Calculated properties

Formula, Symmetry, System, Functional, Remark, Result
Sc7ThN8(001) surface, P4/mmm, -, DFT (r2SCAN), -, surface energy 1.11 J/m2
Dy2Hf2O7 pyrochlore, -, -, DFT (r2SCAN), -, density 9.26 g/cm³; energy above competing phases 34 meV/atom
WPt, P4/mmm, -, DFT (PBEsol), -, magnetic moment 0.00 μB/atom
CaAlO(BO3), Ccc2, -, "PBEsol, at the ground state's structure", -, estimated depth of Ce³⁺'s 5d level below the conduction band 0.53 eV
Ca8O7(O2), Immm, -, r2SCAN+rVV10, -, magnetic moment 0.00 μB/atom
SrSiF, R-3m, -, hybrid DFT (HSE06), -, computed band gap 0.82 eV
Lu2NiGe6, C2/m, H_i, DFT (r2SCAN), -, change of the cell's net moment with one H atom added 0.00 μB
NaLiCdGeO4, Pc, -, DFT (r2SCAN), -, formation energy -1.84 eV/atom
Ta8Se17, C2/m, treated as non-magnetic, r2SCAN+rVV10, -, volume 23.9 Å³/atom
CsPaTeO6, Imma, -, DFT (r2SCAN), -, magnetic moment 0.00 μB/atom
Hg5Cd41Te, P3, -, r2SCAN+rVV10, -, volume 22.3 Å³/atom
Li16Zn8Al16Se37S2, P1, -, DFT (r2SCAN), -, bulk modulus 40 GPa
Li4TeO5, P-1, -, hybrid DFT (HSE06), -, formation energy -1.79 eV/atom
Mg2Pd7CdB2, Cmmm, -, DFT (r2SCAN), -, bulk modulus 145 GPa
PbCo7F16, I422, -, r2SCAN+U, -, density 5.62 g/cm³; energy above competing phases 78 meV/atom
LiCaYMg3N4, Pc, (100) surface, r2SCAN+rVV10, may be polar, surface energy 1.19 J/m2
PoO(TeO3), Pca21, -, r2SCAN with spin-orbit coupling, -, spin splitting at the valence edge in r2SCAN 57 meV; spin splitting at the conduction edge in r2SCAN 8 meV; linear coefficient of the conduction edge's spin splitting in r2SCAN 0.17 eV Å; share of Rashba's pattern in the conduction edge's spins in r2SCAN 57 %; share of the conduction edge's spins on one axis in r2SCAN 100 %
ZnGaPS, Pmn21, -, DFT (r2SCAN), -, formation energy -0.72 eV/atom
Sc6Ti20IrN27, Fm-3m, -, DFT (r2SCAN), -, magnetic moment 0.00 μB/atom
TaVCo, Amm2, -, DFT (r2SCAN), -, formation energy -0.16 eV/atom
LiTcO4, P-1, -, DFT (r2SCAN), -, shear modulus 17 GPa; Young's modulus 42 GPa
ordered Bi2Te0.5S2.5, P2/m, -, r2SCAN+rVV10, -, computed band gap 1.07 eV
Zr3Ni5Pd4, C2/m, -, DFT (r2SCAN), -, density 9.59 g/cm³; energy above competing phases 54 meV/atom; cohesive energy 5.30 eV/atom; states at Fermi level 0.32 per eV per atom
CuGa15As15I, Cm, -, r2SCANh, -, formation energy -0.42 eV/atom